InSc3O6 [R3] by PBEsol -> electron effective mass m* 0.58 mₑ
trigonal As2 O6 Sr1 [P-31m, trigonal], at the lattice parameters of CaAs2O6 by PBE -> electron effective mass m* 0.47 mₑ
zinc-blende GeC [F-43m], -0.75% biaxial strain in the (110) plane by PBEsol -> electron effective mass m* 0.32 mₑ
rhombohedral C2 Hf1 Si1 [R3m, rhombohedral] by PBEsol (remark: doubtful) -> electron effective mass m* 0.43 mₑ
orthorhombic potassium scandium titanium oxide (KScTi2O6) [Amm2, orthorhombic], at the lattice parameters of KScZr2O6 by PW91 -> electron effective mass m* 2.61 mₑ
SnGeSi4 [P3m1] by r2SCAN -> electron effective mass m* 0.28 mₑ
InZnSiN3 [Cc], +2.4% biaxial strain in the (001) plane, other dimensions held by PBEsol -> electron effective mass m* 0.21 mₑ
InSbSe3 [R3m], +0.75% biaxial strain in the (0001) plane by r2SCAN+D3(BJ) -> electron effective mass m* 0.21 mₑ
trigonal Al1 As1 In2 P2 [P3m1, trigonal], +3% biaxial strain in (0001), no Poisson relaxation by LDA -> electron effective mass m* 0.03 mₑ
cubic yttrium lead bismuth oxide (YPb2BiO6) [Fm-3m, cubic] by PBE -> electron effective mass m* 0.33 mₑ
Li2Nb4O11 [C2/m], at 12 GPa by PBE+D3(BJ) (remark: doubtful) -> electron effective mass m* 1.07 mₑ
monoclinic yttrium tantalate (YTaO4) [P2_1, monoclinic], under +1.12% shear between [001] and [010] by PBEsol -> electron effective mass m* 1.39 mₑ
rhombohedral zirconium platinum sulfide (Zr3PtS8) [R-3m, rhombohedral], ε_biax = -1% in the (11-20) plane by GFN1-xTB (tight binding) (remark: doubtful) -> electron effective mass m* 0.80 mₑ
orthorhombic Al1 As1 In1 P1 [Pmm2, orthorhombic], under uniaxial strain of +1% in the [100] direction by PBEsol+D3(BJ) -> electron effective mass m* 0.10 mₑ
trigonal copper gallium aluminum oxide (Cu2GaAlO4) [P-3m1, trigonal], ε_biax = +1% in the (0001) plane by LDA -> electron effective mass m* 0.53 mₑ
monoclinic Ge1 O8 Sn7 [Cm, monoclinic] by LDA (remark: doubtful: it relaxed to a cell whose proportions differ from the given one's by over 8%) -> electron effective mass m* 0.28 mₑ
cubic barium hafnium zirconium oxide (Ba2HfZrO6) [Fm-3m, cubic], ε_biax = +1% in the (001) plane by PBEsol -> electron effective mass m* 0.48 mₑ
tetragonal cesium rubidium bromide (CsRbBr2) [P4/mmm, tetragonal] by PBE -> electron effective mass m* 0.33 mₑ
orthorhombic tungsten molybdenum selenide (WMo3Se8) [Imm2, orthorhombic], +1.6% biaxial strain in (010), no Poisson relaxation by GFN1-xTB (tight binding) -> electron effective mass m* 0.86 mₑ
tetragonal cesium scandium silver chloride (Cs2ScAgCl6) [P4/mmm, tetragonal] by PBEsol (remark: doubtful) -> electron effective mass m* 3.31 mₑ
monoclinic gallium aluminum nitride (Ga3AlN4) [Pm, monoclinic] by PBEsol+D3 -> electron effective mass m* 0.21 mₑ
HfSiO4 [P2], -1.5% uniaxial strain along [010] by r2SCAN -> electron effective mass m* 0.60 mₑ
orthorhombic silicon diselenide (SiSe2) [Ibam, orthorhombic], under uniaxial strain of -1.2% in the [001] direction by PBE+D3(BJ) -> electron effective mass m* 0.57 mₑ
TiSiO4 [P21], on the lattice of SiGeO4 by rSCAN (remark: doubtful) -> electron effective mass m* 4.96 mₑ